Computed values

Task: estimate the r²SCAN result for Zr2WMn3 (space group No. 166).
Answer: mean net atomic charge of Zr from Bader analysis 1.33 e, mean net atomic charge of W from Bader analysis -1.04 e and mean net atomic charge of Mn from Bader analysis -0.54 e

Q: What does r²SCAN give for Au6Zn8In (space group No. 148)?
A: The mean net atomic charge of Au from Bader analysis is -0.84 e, the mean net atomic charge of Zn from Bader analysis is 0.54 e and the mean net atomic charge of In from Bader analysis is 0.72 e.

Q: What does r2SCAN+rVV10 give for Sr2CaBr6 (space group No. 136)?
A: The mean net atomic charge of Sr from Bader analysis is 1.60 e, the mean net atomic charge of Ca from Bader analysis is 1.58 e and the mean net atomic charge of Br from Bader analysis is -0.80 e.

Q: What does r2SCAN+U give for Na2VSiO4(CO3) (space group No. 11)?
A: The mean net atomic charge of Na from Bader analysis is 0.90 e, the mean net atomic charge of V from Bader analysis is 2.26 e, the mean net atomic charge of Si from Bader analysis is 3.32 e, the mean net atomic charge of C from Bader analysis is 2.38 e and the mean net atomic charge of O from Bader analysis is -1.39 e.

Task: estimate the r²SCAN result for HfTiPdCu (space group No. 99).
Answer: mean net atomic charge of Hf from Bader analysis 0.56 e, mean net atomic charge of Ti from Bader analysis 1.06 e, mean net atomic charge of Pd from Bader analysis -1.04 e and mean net atomic charge of Cu from Bader analysis -0.57 e

Task: estimate the r²SCAN result for SmCo3B2 (space group No. 191).
Answer: mean net atomic charge of Sm from Bader analysis 1.42 e, mean net atomic charge of Co from Bader analysis -0.14 e and mean net atomic charge of B from Bader analysis -0.50 e

Q: What does r²SCAN give for Y6MgPd2 (space group No. 71)?
A: The mean net atomic charge of Y from Bader analysis is 1.01 e, the mean net atomic charge of Mg from Bader analysis is -1.42 e and the mean net atomic charge of Pd from Bader analysis is -2.33 e.

Task: estimate the r²SCAN result for Sc4RhBi (space group No. 11).
Answer: mean net atomic charge of Sc from Bader analysis 1.16 e, mean net atomic charge of Rh from Bader analysis -2.72 e and mean net atomic charge of Bi from Bader analysis -1.92 e

Task: estimate the r²SCAN result for Ce2PuN2Te2 (space group No. 12).
Answer: mean net atomic charge of Ce from Bader analysis 1.86 e, mean net atomic charge of Pu from Bader analysis 1.70 e, mean net atomic charge of N from Bader analysis -1.57 e and mean net atomic charge of Te from Bader analysis -1.15 e

Q: What does r²SCAN give for VWRhPt (space group No. 47)?
A: The mean net atomic charge of V from Bader analysis is 1.13 e, the mean net atomic charge of W from Bader analysis is 0.67 e, the mean net atomic charge of Rh from Bader analysis is -0.62 e and the mean net atomic charge of Pt from Bader analysis is -1.18 e.

Q: What does r²SCAN give for V2CoRh (space group P4/mmm)?
A: The mean net atomic charge of V from Bader analysis is 0.93 e, the mean net atomic charge of Co from Bader analysis is -0.59 e and the mean net atomic charge of Rh from Bader analysis is -1.28 e.

Task: estimate the r2SCAN+rVV10 result for KLiAgI3 (space group No. 11).
Answer: mean net atomic charge of K from Bader analysis 0.83 e, mean net atomic charge of Li from Bader analysis 0.89 e, mean net atomic charge of Ag from Bader analysis 0.38 e and mean net atomic charge of I from Bader analysis -0.70 e

Task: estimate the r2SCAN+U result for Y3Cu2CmO8 (space group No. 99).
Answer: mean net atomic charge of Y from Bader analysis 2.22 e, mean net atomic charge of Cu from Bader analysis 1.05 e, ⟨q_Bader⟩(Cm) 2.08 e and mean net atomic charge of O from Bader analysis -1.36 e

Q: What does r²SCAN give for FeRuP (space group No. 129)?
A: The mean net atomic charge of Fe from Bader analysis is 0.49 e, the mean net atomic charge of Ru from Bader analysis is 0.10 e and the mean net atomic charge of P from Bader analysis is -0.58 e.

Q: What does r2SCAN+U give for CsInNpCl6 (space group No. 149)?
A: The mean net atomic charge of Cs from Bader analysis is 0.91 e, the mean net atomic charge of In from Bader analysis is 0.84 e, the mean net atomic charge of Np from Bader analysis is 2.36 e and the mean net atomic charge of Cl from Bader analysis is -0.68 e.

Q: What does r²SCAN give for Mg3Si6As8 (space group No. 212)?
A: The mean net atomic charge of Mg from Bader analysis is 1.61 e, the mean net atomic charge of Si from Bader analysis is 0.93 e and the mean net atomic charge of As from Bader analysis is -1.30 e.